First-principles data

Calculations on monoclinic PdCo₂TiSi₄ (Pm, #6) with SevenNet-0 (machine-learned potential) yield a polycrystalline shear modulus in the Voigt-Reuss-Hill approximation of 41.15 GPa, a Young's modulus (Voigt–Reuss–Hill average) of 113.7 GPa, a Poisson's ratio (Hill) of 0.382, a longitudinal sound speed in the polycrystalline material of 6.012 km/s, a transverse sound velocity vt of the polycrystalline aggregate of 2.627 km/s and a θD from elastic constants of 372.0 K.
With r²SCAN, we obtain for SrMg3SnN4 (Cm) a polycrystalline shear modulus in the Voigt-Reuss-Hill approximation of 55.91 GPa, a Young's modulus (Voigt–Reuss–Hill average) of 143.0 GPa, a Poisson's ratio (Hill) of 0.279, a longitudinal sound speed in the polycrystalline material of 6.453 km/s and a transverse sound velocity vt of the polycrystalline aggregate of 3.572 km/s.
With MACE-MPA-0 (machine-learned potential), we obtain for hexagonal ZnGdSi (P-6m2, #187) a polycrystalline shear modulus in the Voigt-Reuss-Hill approximation of 60.74 GPa, a Young's modulus (Voigt–Reuss–Hill average) of 147.9 GPa, an elastic stiffness c11 of 195.2 GPa, an elastic stiffness c12 of 53.96 GPa, an elastic stiffness c13 of 48.46 GPa and an elastic stiffness c33 of 116.5 GPa.
Calculations on trigonal Hg₄Zn₂SSe₅ (P3m1, #156) with PET-MAD-S 1.6+D3(BJ) (machine-learned potential) yield a polycrystalline shear modulus in the Voigt-Reuss-Hill approximation of 16.59 GPa, a Young's modulus (Voigt–Reuss–Hill average) of 45.14 GPa, an elastic stiffness c11 of 72.61 GPa, an elastic stiffness c12 of 42.52 GPa, an elastic stiffness c13 of 38.74 GPa and an elastic stiffness c33 of 104.3 GPa.
With PET-MAD-S 1.6 (machine-learned potential), we obtain for tetragonal BiAg₂Pd₅ (I4/mmm, #139) a polycrystalline shear modulus in the Voigt-Reuss-Hill approximation of 43.34 GPa, a Young's modulus (Voigt–Reuss–Hill average) of 116.8 GPa, an elastic stiffness c11 of 175.4 GPa, an elastic stiffness c12 of 93.05 GPa, an elastic stiffness c13 of 113.4 GPa and an elastic stiffness c33 of 162.2 GPa.
Calculations on tetragonal Sn₂PtSrGe (I4mm, #107) (in the SrNiSn₂Ge lattice) with PET-OMat-S (machine-learned potential) yield a polycrystalline shear modulus in the Voigt-Reuss-Hill approximation of 22.30 GPa, a Young's modulus (Voigt–Reuss–Hill average) of 61.56 GPa, an elastic stiffness c11 of 107.9 GPa, an elastic stiffness c12 of 69.93 GPa, an elastic stiffness c13 of 77.65 GPa and an elastic stiffness c33 of 106.6 GPa.
With SevenNet-l3i5 (machine-learned potential), we obtain for orthorhombic GaAuCd (Pnma, #62) a polycrystalline shear modulus in the Voigt-Reuss-Hill approximation of 5.45 GPa, a Young's modulus (Voigt–Reuss–Hill average) of 15.92 GPa, a Poisson's ratio (Hill) of 0.461, a longitudinal sound speed in the polycrystalline material of 2.677 km/s, a transverse sound velocity vt of the polycrystalline aggregate of 0.720 km/s and a θD from elastic constants of 90.15 K.
Calculations on NbCo6Al5 (Cmmm) with SevenNet-l3i5 (machine-learned potential) yield a polycrystalline shear modulus in the Voigt-Reuss-Hill approximation of 69.22 GPa, a Young's modulus (Voigt–Reuss–Hill average) of 183.5 GPa, a Poisson's ratio (Hill) of 0.325, a longitudinal sound speed in the polycrystalline material of 6.375 km/s, a transverse sound velocity vt of the polycrystalline aggregate of 3.244 km/s and a θD from elastic constants of 469.7 K.
With PET-OMAD-S (machine-learned potential), we obtain for monoclinic Cu₄Si₂SeSTe₄ (Cm, #8) a polycrystalline shear modulus in the Voigt-Reuss-Hill approximation of 24.87 GPa, a Young's modulus (Voigt–Reuss–Hill average) of 66.10 GPa, a Poisson's ratio (Hill) of 0.329, a longitudinal sound speed in the polycrystalline material of 4.177 km/s, a transverse sound velocity vt of the polycrystalline aggregate of 2.110 km/s and a θD from elastic constants of 247.4 K.
Calculations on Fe3TlGe2 (P6/mmm) with PET-OMat-S (machine-learned potential) (remark: not the ground state) yield a polycrystalline shear modulus in the Voigt-Reuss-Hill approximation of 71.11 GPa, a Young's modulus (Voigt–Reuss–Hill average) of 175.5 GPa, an elastic stiffness c11 of 221.7 GPa, an elastic stiffness c12 of 78.74 GPa, an elastic stiffness c13 of 40.01 GPa and an elastic stiffness c33 of 229.5 GPa.
Calculations on orthorhombic PbBa₃O₄ (Cmmm, #65) with MACE-MPA-0 (machine-learned potential) yield a polycrystalline shear modulus in the Voigt-Reuss-Hill approximation of 34.72 GPa, a Young's modulus (Voigt–Reuss–Hill average) of 89.60 GPa, a Poisson's ratio (Hill) of 0.290, a longitudinal sound speed in the polycrystalline material of 4.170 km/s, a transverse sound velocity vt of the polycrystalline aggregate of 2.267 km/s and a θD from elastic constants of 273.0 K.
With MACE-MPA-0 (machine-learned potential), we obtain for tetragonal PbPd₆La (P4/mmm, #123) a polycrystalline shear modulus in the Voigt-Reuss-Hill approximation of 41.53 GPa, a Young's modulus (Voigt–Reuss–Hill average) of 111.5 GPa, an elastic stiffness c11 of 165.6 GPa, an elastic stiffness c12 of 92.60 GPa, an elastic stiffness c13 of 96.65 GPa and an elastic stiffness c33 of 157.7 GPa.
Calculations on orthorhombic AlSc₂Si₂ (Immm, #71) with MACE-MPA-0 (machine-learned potential) yield a polycrystalline shear modulus in the Voigt-Reuss-Hill approximation of 67.64 GPa, a Young's modulus (Voigt–Reuss–Hill average) of 165.2 GPa, a Poisson's ratio (Hill) of 0.221, a longitudinal sound speed in the polycrystalline material of 7.594 km/s, a transverse sound velocity vt of the polycrystalline aggregate of 4.543 km/s and a θD from elastic constants of 576.0 K.
Calculations on monoclinic PdIr₂CoGe₄ (Pm, #6) with PET-OMat-S (machine-learned potential) yield a polycrystalline shear modulus in the Voigt-Reuss-Hill approximation of 66.03 GPa, a Young's modulus (Voigt–Reuss–Hill average) of 173.5 GPa, a Poisson's ratio (Hill) of 0.314, a longitudinal sound speed in the polycrystalline material of 4.652 km/s, a transverse sound velocity vt of the polycrystalline aggregate of 2.424 km/s and a θD from elastic constants of 323.7 K.
Calculations on Co2Ag2Ni (I4mm) with PET-OMat-S (machine-learned potential) yield a polycrystalline shear modulus in the Voigt-Reuss-Hill approximation of 44.80 GPa, a Young's modulus (Voigt–Reuss–Hill average) of 120.7 GPa, an elastic stiffness c11 of 208.2 GPa, an elastic stiffness c12 of 71.44 GPa, an elastic stiffness c13 of 116.2 GPa and an elastic stiffness c33 of 157.2 GPa.
With PET-OMat-S (machine-learned potential), we obtain for tetragonal PtTa₂SiGe (I4/m, #87) a polycrystalline shear modulus in the Voigt-Reuss-Hill approximation of 66.68 GPa, a Young's modulus (Voigt–Reuss–Hill average) of 179.1 GPa, an elastic stiffness c11 of 288.9 GPa, an elastic stiffness c12 of 155.3 GPa, an elastic stiffness c13 of 146.6 GPa and an elastic stiffness c33 of 246.6 GPa.
Calculations on cubic CrUBa₂O₆ (Fm-3m, #225) with GGA-PBEsol yield a polycrystalline shear modulus in the Voigt-Reuss-Hill approximation of 77.27 GPa, a Young's modulus (Voigt–Reuss–Hill average) of 198.8 GPa, a maximum spin magnetic moment on a single atom of 2.234 μ_B, a Poisson's ratio (Hill) of 0.286, a longitudinal sound speed in the polycrystalline material of 5.733 km/s and a transverse sound velocity vt of the polycrystalline aggregate of 3.139 km/s.
With PET-OMat-S (machine-learned potential), we obtain for tetragonal Co₂La₃N₆ (I4/mmm, #139) a polycrystalline shear modulus in the Voigt-Reuss-Hill approximation of 42.65 GPa, a Young's modulus (Voigt–Reuss–Hill average) of 116.3 GPa, an elastic stiffness c11 of 209.1 GPa, an elastic stiffness c12 of 116.4 GPa, an elastic stiffness c13 of 89.20 GPa and an elastic stiffness c33 of 273.5 GPa.
With rVV10, we obtain for C16H22Br6F2Sb2Sn (P-1) a polycrystalline shear modulus in the Voigt-Reuss-Hill approximation of 4.30 GPa, a Young's modulus (Voigt–Reuss–Hill average) of 11.40 GPa and a Poisson's ratio (Hill) of 0.327.
Calculations on tetragonal CuV₇ (I4/mmm, #139) with PET-OMAD-S (machine-learned potential) yield a polycrystalline shear modulus in the Voigt-Reuss-Hill approximation of 29.91 GPa, a Young's modulus (Voigt–Reuss–Hill average) of 84.78 GPa, an elastic stiffness c11 of 221.6 GPa, an elastic stiffness c12 of 148.4 GPa, an elastic stiffness c13 of 146.7 GPa and an elastic stiffness c33 of 213.4 GPa.
With vdW-DF3-opt1, we obtain for cubic RbCs₂AsF₆ (Fm-3m, #225) a polycrystalline shear modulus in the Voigt-Reuss-Hill approximation of 14.08 GPa, a Young's modulus (Voigt–Reuss–Hill average) of 37.52 GPa, an elastic stiffness c11 of 79.35 GPa, an elastic stiffness c12 of 16.16 GPa and an elastic stiffness c44 of 7.63 GPa.
With PET-MAD-S 1.6 (machine-learned potential), we obtain for tetragonal ZnAlAg₂Pd₄ (P4/mmm, #123) a polycrystalline shear modulus in the Voigt-Reuss-Hill approximation of 47.54 GPa, a Young's modulus (Voigt–Reuss–Hill average) of 126.3 GPa, an elastic stiffness c11 of 179.5 GPa, an elastic stiffness c12 of 78.23 GPa, an elastic stiffness c13 of 109.2 GPa and an elastic stiffness c33 of 151.7 GPa.
With PET-OMat-S+D3(BJ) (machine-learned potential), we obtain for rhombohedral Ca₄As₂HBr (R-3m, #166) a polycrystalline shear modulus in the Voigt-Reuss-Hill approximation of 18.51 GPa, a Young's modulus (Voigt–Reuss–Hill average) of 47.06 GPa, an elastic stiffness c11 of 69.17 GPa, an elastic stiffness c12 of 26.92 GPa, an elastic stiffness c13 of 27.21 GPa and an elastic stiffness c33 of 32.50 GPa.
With r²SCAN, we obtain for LiAgAl2Se4 (I-42m) a polycrystalline shear modulus in the Voigt-Reuss-Hill approximation of 18.20 GPa, a Young's modulus (Voigt–Reuss–Hill average) of 48.73 GPa, an elastic stiffness c11 of 68.05 GPa, an elastic stiffness c12 of 49.88 GPa and an elastic stiffness c13 of 37.69 GPa.